DFT results

When YAsO4 (P2_1/c, No. 14) is calculated with HSE06, the calculated energy gap is 6.13 eV.
We ran r2SCAN on TiPtCu2 (P2_1/m, No. 11) and found that its Ti-site Vzz is 1.61 ×10²¹ V/m², its asymmetry parameter of the electric field gradient at Ti is 0.46, its magnitude of the Ti quadrupole coupling constant is 9.63 MHz and its highest NQR transition frequency for Ti is 2.02 MHz.
When InSn2S3 (Immm, No. 71) is calculated with r2SCAN, the formation energy is -0.42 eV atom⁻¹.
We ran r2SCAN on Li5InO4 (P2/m, No. 10) and found that its NN Li–O separation is 1.85 angstrom and its NN In–O separation is 2.15 angstrom.
We ran r2SCAN on Zr6NbAu (I4/mmm) and found that its G is 35.3 GPa, its Young's modulus E is 95.5 GPa, its ν is 0.35, its density is 8.10 g/cm3, its bulk modulus is 108 GPa and its universal elastic anisotropy index is 0.81.
When FeNi12Sb3 (P4/mmm) is calculated with r2SCAN, the magnetic moment per atom is 0.38 Bohr magnetons per atom.
We ran r²SCAN+rVV10 shifted to the HSE06 gap on HgRe2O8 (P-3, No. 147) and found that its absorption threshold for vertical transitions at α = 1 μm⁻¹ is 4.59 eV, its calculated onset–gap separation (E_onset − E_gap) is 0.18 eV, its absorption threshold for vertical transitions at α = 10 μm⁻¹ is 5.04 eV, its α_direct at λ = 589 nm is 0.00 per μm and its limiting efficiency of a 0.5-micrometre-thick solar cell based on the direct absorption spectrum is 0.0 %.
We ran r2SCAN on Sc6Pt2O (P2_1/c, No. 14) and found that its volume per atom is 18.5 Å^3/atom.
We ran r²SCAN+rVV10 on Na5SbS4Cl2 (Amm2, No. 38) and found that its conduction-band density-of-states effective mass is 1.5 m_0, its 300 K effective density of conduction-band states NC is 4.7e+19 cm⁻³, its energy offset of the second conduction band from the first is 1.84 eV, its mh* is 2.3 m_0, its density of states effective mass of holes is 3.0 m_0 and its effective density of states for holes at T = 300 K is 1.3e+20 cm⁻³.
When Ra3CoNb2O9 (P-3m1, No. 164) is calculated with r²SCAN+U, the conduction-band density-of-states effective mass is 1.1 m_0, the 300 K effective density of conduction-band states NC is 3.1e+19 cm⁻³, the separation between the lowest conduction band and the next one of the same spin is 0.31 eV, the mh* is 11 m_0, the density of states effective mass of holes is 8.3 m_0 and the effective density of states for holes at T = 300 K is 6e+20 cm⁻³.
We ran r²SCAN+rVV10 on Ba2SrPd (Immm, No. 71) and found that its density of states at the Fermi energy is 0.50 per eV per atom.
We ran r2SCAN on Rb2Gd4Cu4S9 (C2/m, No. 12) and found that its electron band mass is 0.86 m_0.
We ran r2SCAN on KHgBC3N3Cl (P2_1/c, No. 14) and found that its calculated energy gap is 4.21 eV.
We ran HSE06 on Sr2TaVO6 (P2_1/c, No. 14) and found that its calculated energy gap is 2.32 eV.
We ran r2SCAN on MoNiRhPt (I-4m2, No. 119) and found that its unscreened free-electron (Drude) plasma energy is 5.12 eV, its lowest principal unscreened plasma frequency is 5.00 eV, its solar energy absorption of an opaque layer is 34 %, its VLT (10 nm film) is 7 %, its width of the hyperbolic region is 0.00 eV and its mean ε2 over 800–2500 nm (interband only, no Drude term) is 47.
We ran r²SCAN + spin-orbit coupling on HfMnCu4 (F-43m, No. 216) and found that its orbital moment per Hf atom (M ∥ a) is -0.020 μ_B, its orbital moment per Mn atom (M ∥ a) is -0.018 μ_B and its orbital moment per Cu atom (M ∥ a) is 0.006 μ_B.
When Ca2Ni3Pt (R-3m, No. 166) is calculated with r2SCAN, the volume per atom is 15.9 Å^3/atom.
We ran r2SCAN on RbTlCuCl5 (C2/c, No. 15) and found that its r2SCAN gap without SOC is 0.24 eV.
When La3Sc2S7 (C2/m, No. 12) is calculated with r2SCAN, the formation energy is -2.37 eV atom⁻¹.
We ran r²SCAN shifted to the HSE06 gap on CsPuNbO6 (Imma, No. 74) and found that its n∞ is 2.20, its high-frequency dielectric constant is 4.85, its refractive index at 589 nm is 2.38, its zero-frequency electronic birefringence Δn(0) is 0.039, its birefringence value (Δn) at λ = 589 nm is 0.169 and its absorption threshold for vertical transitions at α = 1 μm⁻¹ is 2.28 eV.
We ran r2SCAN on NbPtGa (P6_3/mmc, No. 194) and found that its average QTAIM atomic volume of Nb is 13.8 Å3, its average QTAIM atomic volume of Pt is 20.9 Å3 and its average QTAIM atomic volume of Ga is 12.7 Å3.
We ran r²SCAN+rVV10 shifted to the HSE06 gap on PrGdH2Br4 (P-6m2) and found that its ordinary refractive index at 589 nm is 2.10 and its n (E ∥ c, λ = 589 nm) is 2.01.
When La3MgCo8 (R3m, No. 160) is calculated with r2SCAN, the lanthanum 5d occupation number per atom is 2.8, the normalized first moment of the occupied La 5d projected density of states about EF is -2.46 eV, the lanthanum 4f occupation number per atom is 0.3, the normalized first moment of the occupied La 4f projected density of states about EF is -1.58 eV, the cobalt 3d occupation number per atom is 7.8 and the normalized first moment of the occupied Co 3d projected density of states about EF is -2.24 eV.
We ran r2SCAN on KHg3F7 (C2/m, No. 12) and found that its formation energy is -1.84 eV atom⁻¹.